1. PtSe2 monolayer on a polar CuBiP2Se6 monolayer, supercell √3×√3 over 1×1, rotated 30°, polar layer adapted to fit, change from the polar dipole pointing away from PtSe2 to pointing toward PtSe2: optB86b-vdW (remark: not checked against measurements; sensitive to the choice of valence shells) ΔE -0.35 meV/Å²
2. Si–Si scission by aqueous N(CH3)4⁺/OH⁻ in SiH2F-SiH3 (Si cluster model), associative mechanism, 3 additional explicit waters, preformed etchant complex at 1 mol/L: ωB97M-V/SMD//B3LYP-D4 (remark: this method missed its lab check; rough, as its top isn't a saddle) gas-phase electronic energy component of the Gibbs free energy of activation at 25 °C -54.3 kJ mol⁻¹, continuum solvation contribution to ΔG‡ at 25 °C 35.8 kJ mol⁻¹, zero-point energy contribution to the Gibbs free energy of activation at 25 °C 2.9 kJ mol⁻¹, finite-temperature enthalpy correction to the Gibbs free energy barrier (without ZPVE) at 25 °C 5.2 kJ mol⁻¹, -TΔS term in the Gibbs free energy barrier at 25 °C 37.8 kJ mol⁻¹
3. reaction Al(EtCp)(CH3)* → Al(CH3)* + (EtCp)* on Al/Ru-terminated RuAl(110): RPBE//rev-vdW-DF2 (remark: this method puts whole depositions too far uphill; an adsorbate's ring lies on the surface, and has nearly left its metal) energy change of the surface reaction, each species adsorbed on its own -0.59 eV
4. hexagonal GaN, gold substituting for gallium, direction-averaged, q = -2, n_def = 1e20 cm⁻³, carrier-phonon scattering not included: r²SCAN + T-matrix and Boltzmann transport (remark: this method missed its lab check on dopants that give free carriers; the defect's scattering is probably a little low) lattice thermal conductivity κL at 300 K including only the force-constant perturbation of the defect 92.0 W/mK
5. diffusion of the O vacancy along the Σ3 (112)[1-10] symmetric tilt grain boundary in rock-salt MgO, defect charge state +2: r2SCAN (remark: this method missed its lab check; no finite-size charge correction) [1-10] migration barrier 1.49 eV, [11-1] migration barrier 1.51 eV, lowest activation energy for migration along the boundary minus that in the bulk -0.74 eV
6. adsorbed CoCl2 on CoAl(110) (mixed Al/Co termination, Al precoverage 14.3 nm⁻²), supercell area of 0.91 nm²: rev-vdW-DF2 (remark: an adsorbed state may be short-lived; it may split as it lands) net QTAIM charge on the adsorbate -3.16 e, adsorbate-induced work function change 0.79 eV, highest unscaled harmonic adsorbate frequency ω_max 297 cm⁻¹
7. 180° ferroelectric domain wall parallel to (110) in the polar orthorhombic (Pca2_1) phase of HfO2, tetragonal pattern continuous through the wall, polar layers unshifted: PBEsol (remark: not checked against measurements) domain wall energy per unit area 363.8 mJ/m², barrier per unit wall area for the whole wall to advance one step, oxygen through the cation plane 622.8 mJ/m², polarization difference across the wall, with oxygen crossing the cation plane 135.6 μC/cm²
8. amorphous HfO2 between Pt(111) electrodes, Pt atom (bonded to 1 O at 2.02 Å and 9 Pt at 2.62 to 3.04 Å; bonded to the added O; 2.3 Å into the electrode from the electrode's outer plane) at interstitial O (2.9 Å into the electrode from the electrode's outer plane) in a stack: PBEsol ΔSCF on r²SCAN geometries (remark: atoms' shifts narrowly missed their lab check; one small model of the interface; the stack has a lower, rebuilt form; includes a wider rearrangement of the stack) Pt 4f core-level shift relative to the mean binding energy inside the defect-free electrode 0.41 eV, Pt 4f ΔBE (initial-state part, ref. mean BE inside the electrode without the defect) 0.25 eV, final-state contribution to the Pt 4f core-level shift relative to the mean line inside the electrode without the defect 0.16 eV
9. non-crystalline In-Ga oxide of metal composition In:Ga = 1:1, Ga atom (bonded to 4 O; to 5 O without the defect; 2.39 Å from the defect) at an O vacancy holding one H (charge +1; as H on metal; the missing O was bonded to 2 In and 2 Ga; nearest metals Ga at 2.1 Å, In at 2.2 Å, Ga at 2.4 Å, In at 2.9 Å and In at 3.4 Å): HSE06 on r²SCAN geometries (remark: such values missed their lab check; a learned potential made the glass; the structure isn't a minimum in HSE06) gallium-71 quadrupolar coupling C_Q 13.7 MHz
10. amorphous In2O3, In atom (bonded to 6 O; to 5 O without the defect; 2.52 Å from the defect) at interstitial H (charge -1; as a hydroxyl; nearest metals In at 2.5 Å, In at 2.7 Å, In at 2.9 Å, In at 2.9 Å and In at 3.1 Å): r2SCAN (remark: not checked against measurements; a learned potential made the glass; the structure isn't a minimum in HSE06; it may ionize in a larger cell; metals trap two of the electrons, and in HSE06 such forms are almost never as stable as charge +1; without the cell's charged background, about 0.2 eV higher per unit of positive charge; with the core hole its sign may differ) initial-state ΔBE(In 1s) vs. the In mean in the defect-free film -0.48 eV, In 1s BE shift (initial state only, same atom, defective minus pristine) -0.36 eV
11. (11-20) 180° domain wall in R3c LiNbO3, the Y wall: LDA on r²SCAN+rVV10 geometries (remark: not checked against measurements) domain wall energy per unit area 124.1 mJ/m², domain-wall motion barrier per unit wall area 34.4 mJ/m²
12. aqueous conversion of [In(C6H18N4)(H2O)2]³⁺ (distorted octahedral, singlet, ligand bound by 4 amine N) to [In(C6H19N4)(OH)(H2O)2]³⁺ (octahedral, singlet, ligand bound by 3 amine N, protonated at amine N), balanced by liquid water; ligand, in any protonation state: triethylenetetramine: LC-ωPBE-D3(BJ)/SMD//B3LYP-D4 with no outer waters (remark: not checked against measurements) standard Gibbs free energy change at 25 °C 12.6 kJ mol⁻¹
13. HfC (hafnium carbide) (Fm-3m), cadmium substituting for carbon, element-rich limits at μi = μi(pure element) or where a vacancy formation energy reaches zero, other compounds neglected: RPBE on r²SCAN geometries (remark: not checked against measurements) solution energy of Cd under Hf-rich conditions, relative to bulk Cd 4.78 eV, solution energy of Cd under C-rich conditions, relative to bulk Cd 5.90 eV
14. gaseous AlMe2(dmae), name: (2-dimethylaminoethoxo)dimethylaluminium: binary-encounter-Bethe (BEB) theory on G0W0 levels//ωB97X-D3(BJ) (remark: not checked against measurements) electron collisional ionisation rate coefficient in a Maxwellian plasma with kT_e = 2 eV 5.8e-16 m³/s, electron collisional ionisation rate coefficient in a Maxwellian plasma with kT_e = 3 eV 4.8e-15 m³/s, electron collisional ionisation rate coefficient in a Maxwellian plasma with kT_e = 5 eV 3.2e-14 m³/s, electron collisional ionisation rate coefficient in a Maxwellian plasma with kT_e = 10 eV 1.7e-13 m³/s
15. gaseous TiH2F2: ωB97X-D3(BJ) μ_tot 0.52 D
16. otherwise H-terminated diamond (110) surface, reaction H(g) + SiH3* → SiH2* + H2(g) (abstraction by a radical) at a surface C atom, neighbouring C capped by H, 1.07 nm² simulation cell: ωB97M-V//r²SCAN+rVV10 (remark: not checked against measurements) adsorption energy before reaction, E(adsorbed) − E(separated) 0.07 eV, energy change on going from the separated reactants to the separated products -0.65 eV, E(adsorbed products) − E(separated reactants), before desorption -0.73 eV, desorption energy of the gas-phase product 0.07 eV
17. amorphous SiO2 with 4.1 OH per nm², band of the symmetric C-H stretch of CH2 bonded to C and N (the lower in wavenumber of 2 such; one mode per cell) at the reacting site before the step (O)2Hf(NEtMe)2* + H2O → (O)2Hf(NEtMe)(OH)* + HNEtMe (earlier: Hf(NEtMe)4 binds at O-H and loses NEtMe as HNEtMe, then the grafted group loses NEtMe as HNEtMe to another O-H), 1.5 nm² cell: PBEsol (remark: such values missed their lab check in r2SCAN+rVV10; one small patch, and a learned potential made the glass) ν̃_harm 2855 cm⁻¹
18. W_i in amorphous TiB2, relaxed from the largest voids, site-averaged: r2SCAN (remark: this method missed its lab check; a learned potential made the glass; the glass settled further at some sites; an estimate, as the glass settled further at some sites; single hops understate the barrier to diffusion) solution energy at the transition state of the lowest-barrier hop (bulk W reference) 2.39 eV
19. amorphous InGaZnO4 with 6.9 OH per nm², band of the O-H stretch of hydrogen-bonded OH bonded to two Zn (one mode per cell) at the reacting site before the step O-H* + O-AlMe2* → (O)2AlMe* + CH4 (earlier: AlMe3 monomer binds at O-H and loses Me as CH4), 1.2 nm² cell: rev-vdW-DF2 (remark: one small patch, and a learned potential made the glass) mean internuclear distance r of the bonds taking part in the stretch 0.990 Å
20. wurtzite AlN, pair made of silicon substituting for aluminum and hafnium substituting for aluminum, charge -1, spin 1/2, about Cs symmetry, nucleus: Si with 3 N at 1.85 to 1.87 Å and 1 Hf at 2.58 Å, part of the defect, 2.58 Å from the atom with the most spin: r²SCAN on HSE06 geometries (remark: the isotropic part lacks core polarization) isotropic ²⁹Si hyperfine parameter A_iso 153 MHz, ²⁹Si dipolar hyperfine coupling T (A∥ = a_iso + 2T) -12.1 MHz
21. reaction Ti(CH3)2(Cp)* → Ti(CH3)(Cp)* + CH3* on Si/Ti-terminated Ti5Si3(0001): rev-vdW-DF2 (remark: the program warned about an electronic state; the barrier may be far too high, as the path may not begin at the reactant's lowest pose) r(Ti···C) of the scissile bond in the transition structure 2.78 Å, imaginary frequency of the transition state (magnitude, rigid slab) 63 cm⁻¹, q_Bader(ads) at the TS -1.27 e, E_ZPE(TS) − E_ZPE(IS) 0.00 eV
22. Ti(OiPr)4 adsorbed on bare Si0.5Ge0.5(100), with buckled dimers (p(2×2)), adsorbed as the whole molecule, 0.41 per square nanometre: r²SCAN+rVV10 (remark: this method missed its lab check; one random arrangement of the alloy) adsorption energy, negative when adsorption is favourable -2.73 eV
23. amorphous Ga-Zn oxide (Ga:Zn = 1:1), Ga atom (bonded to 5 O at 1.87 to 2.32 Å), defect-free, quenched sample 5: r2SCAN (remark: such values missed their lab check; a learned potential made the glass) gallium-71 quadrupolar coupling C_Q 12.6 MHz, asymmetry ηQ of the quadrupole coupling tensor 0.62
24. sapphire (Al2O3), hafnium substituting for aluminum, charge state -1, free-carrier scattering neglected, defect concentration 1 × 10²⁰ cm⁻³: HSE06 (partly with r²SCAN force constants) + T-matrix and Boltzmann transport (remark: the same calculation in r2SCAN missed its lab check on dopants that give free carriers) mean rate of pure mass-difference scattering of phonons by defects at 2 THz 4.0 ns⁻¹, mean rate of pure mass-difference scattering of phonons by defects at 3 THz 62 ns⁻¹, mean rate of pure mass-difference scattering of phonons by defects at 4 THz 550 ns⁻¹, mean rate of pure mass-difference scattering of phonons by defects at 6 THz 85 ns⁻¹, mean rate of pure mass-difference scattering of phonons by defects at 8 THz 69 ns⁻¹, mean rate of pure mass-difference scattering of phonons by defects at 12 THz 42 ns⁻¹
25. CH3C(CH2)CH3(ads) → CH3C(CH)CH3(ads) + H(ads) on the Ni(111) surface: rev-vdW-DF2 r(C···H) of the scissile bond in the transition structure 1.74 Å, imaginary frequency of the transition state (magnitude, rigid slab) 776 cm⁻¹, q_Bader(ads) at the TS -0.32 e, E_ZPE(TS) − E_ZPE(IS) -0.15 eV
26. decomposition of SiH3CH3* to SiH2CH3* + H* on the Co/Si termination of CoSi(100) in the presence of preadsorbed cobalt (20.5 atoms/nm²), supercell area of 1.17 nm²: r²SCAN+rVV10//rev-vdW-DF2 (remark: the same calculation in rev-vdW-DF2 missed its lab check on clean surfaces' barriers; the energy of spin polarization is rev-vdW-DF2's; an adsorbed state may be short-lived; only an estimate, as no saddle converged; the slab's lower magnetic state isn't used) activation energy of the reverse reaction from the separately adsorbed products 0.73 eV
27. c-Si, pair made of a carbon substitutional and a bismuth substitutional, M_tot = 0 μ_B at q = +1, M_tot = 1 μ_B at q = 0: HSE06 (remark: such values missed their lab check) relaxation energy in charge state +1, from the equilibrium geometry of charge state 0 0.33 eV, electron–phonon coupling strength (Huang–Rhys factor) in charge state +1, from the geometry of charge state 0 10, ħΩ (charge +1, +1/0 configuration coordinate) 33 meV, relaxation energy in charge state 0, from the equilibrium geometry of charge state +1 0.19 eV, electron–phonon coupling strength (Huang–Rhys factor) in charge state 0, from the geometry of charge state +1 8.3, ħΩ (charge 0, +1/0 configuration coordinate) 22 meV
28. dangling bond of Ge3≡Ge• type near the Ge(110)/GeO2 interface, z = 0.9 Å into Ge, with z = 0 at interface 1: TASK (remark: one site in one model; the same calculation in HSE06 failed its lab check on Si and SiC) effective correlation energy U_eff at charge state 0 0.47 eV
29. Pt(CH3)3Cp adsorbed on Si-terminated PtSi(011) (axes b < a < c) precovered with 5.7 Cl per nm², supercell area of 1.58 nm²: RPBE//rev-vdW-DF2 (remark: the same calculation in rev-vdW-DF2 missed its lab check on clean surfaces; it binds differently on the clean surface) shift in adsorption energy vs. the clean surface (positive if weaker) 0.14 eV
30. aqueous cleavage of the Si-C bond of Si(OH)3-C6H5 (a cluster model of a low-k film, as made or after a plasma) by water, alt. to lowest path found, direct mechanism with no adduct intermediate, pure H₂O, 3 additional explicit H₂O: ωB97M-V/SMD//B3LYP-D4 (remark: this method missed its lab check) Δ‡G at 25 °C (greatest increase from the reactants or any preceding local minimum) 168.5 kJ mol⁻¹
31. the reaction SiH4* → SiH3* + H* on Si-terminated NbSi2(10-12) precovered with 3.9 N(CH3)2 per nm², 1.53 nm² cell: RPBE//rev-vdW-DF2 (remark: the layer rearranges into a higher form than its reference, and a lower one may exist; any barrier to entering the layer is left out) Ea,app (from the gas-phase reactant) 0.63 eV
32. a-GeSe2, reaction Ge-Se + NH3 → Ge-NH2 + H-Se of one molecule with one Ge-Se bond, for one 2.37 Å Ge–Se bond chosen for its low-energy transition state, attacked Ge coordinated by 4 Se, leaving Se by 2 Ge, Ge–Se–Ge angle 101°: PBE0-D3(BJ) on r²SCAN+rVV10 geometries (remark: a learned potential made the glass; a higher saddle may lie on the way) computed band gap Eg at Γ for the transition structure 2.36 eV